Formula; Space group; Functional; Electronic permittivity in HSE06
MoO₃·H₂O; Cmc2₁, orthorhombic; HSE06, on the structure from r2SCAN+rVV10; 3.74
TiRbF₅; C2/m, monoclinic; HSE06, on the structure from r2SCAN; 2.22
HfZnF₆; P312, trigonal; HSE06, on the structure from r2SCAN; 2.21
RbLiHfF6; Pnma; HSE06, on the structure from r2SCAN; 1.98